First-principles data

FrCuGaF6 (space group Imma) | HSE06 | computed smallest direct gap: 4.58 eV | computed SOC-corrected band gap: 4.52 eV
Nb14WGe (space group Cmmm) | r2SCAN | ρλ along the worst axis: 13.9 ×10⁻¹⁶ Ω m²
CoNi2Cu (space group P4/mmm) | r2SCAN | ε2^inter(0.5 eV): 52 | ε2^inter(0.75 eV): 47 | ε2^inter(1 eV): 45 | ε2^inter(1.25 eV): 38 | ε2^inter(1.5 eV): 28 | ε2^inter(2 eV): 18
Ga2AlTe3 (space group C2/m) | r2SCAN+rVV10 shifted to the HSE06 gap | computed blueshift of the absorption onset from the bandgap: 0.21 eV | direct absorption onset at α = 10 μm⁻¹: 2.90 eV | α_dir(589 nm): 0.96 per μm | limiting efficiency of a 0.5-micrometre-thick solar cell based on the direct absorption spectrum: 18.6 %
NaCa2PuBr8 (space group P2/m) | r2SCAN+rVV10 shifted to the HSE06 gap | zero-frequency electronic refractive index: 1.73 | high-frequency dielectric constant: 2.98 | RI at 589 nm: 1.75 | Δn(λ → ∞): 0.027 | birefringence Δn at 589 nm: 0.029 | Abbe number: 43
NbMoGe (space group Pnma) | r2SCAN | CIELAB lightness: 78 | color coordinate a*: -1 | b*: 2 | CIELAB chroma C*: 3
Sc7C2Sb3 (space group Cmmm) | r2SCAN | density of states at the Fermi level with spin-orbit coupling: 0.44 per eV per atom
La5Al2Sn5 (space group C2/m) | r2SCAN | bulk elastic modulus: 56 GPa
CaFeO3 (space group R-3c) | r2SCAN+U | magnetization M: 0.80 Bohr magnetons per atom
AcCrOsO6 (space group P312) | r2SCAN+U | Fermi-level DOS projected onto Cr 3d orbitals (per eV per Cr atom): 0.059 | Fermi-level DOS projected onto Ac 6d orbitals (per eV per Ac atom): 0.012 | Fermi-level DOS projected onto Ac 5f orbitals (per eV per Ac atom): 0.006 | Fermi-level DOS projected onto Os 5d orbitals (per eV per Os atom): 0.30 | Fermi-level DOS projected onto O 2p orbitals (per eV per O atom): 0.052
BaZnIn2Ge (space group Imm2) | r2SCAN | unscreened free-carrier plasma energy ħω_p: 3.44 eV | lowest unscreened intraband plasma energy over electric-field directions: 2.71 eV | lowest plasmon energy: 11.18 eV | solar energy absorption of an opaque layer: 42 % | luminous transmittance T_lum for a 10 nm thin film: 16 % | spectral width of the indefinite-permittivity range: 0.00 eV
PbBiS2Br (space group P21/m) | r2SCAN+rVV10 | E_above_hull: 75 meV/atom | cohesion energy: 3.26 eV atom⁻¹ | crystallographic density Dx: 6.19 g/cm^3 | ΔEf with SOC: -0.499 eV atom⁻¹
HfNiIrAl (space group F-43m) | r2SCAN | magnitude of ms(Ni) with SOC: 0.67 Bohr magnetons
Sr3Ag2O5 (space group Immm) | r2SCAN | Ag 4d orbital occupancy per atom: 9.4 | DOS-weighted average of E − EF over occupied Ag 4d states: -4.64 eV | O 2p orbital occupancy per atom: 5.2 | DOS-weighted average of E − EF over occupied O 2p states: -2.85 eV
RbLiTcBr6 (space group P-31c) | r2SCAN+rVV10 | Rb-site Vzz: -3.05 ×10²¹ V/m² | rubidium electric field gradient (EFG) asymmetry parameter: 0.00 | absolute value of the nuclear quadrupole coupling constant of rubidium: 9.85 MHz | frequency of the uppermost Rb NQR line: 4.93 MHz | Li-site Vzz: 0.01 ×10²¹ V/m² | lithium electric field gradient (EFG) asymmetry parameter: 0.03
Ag2Cr2SbS6 (space group C2/m) | HSE06 | computed electronic band gap: 0.77 eV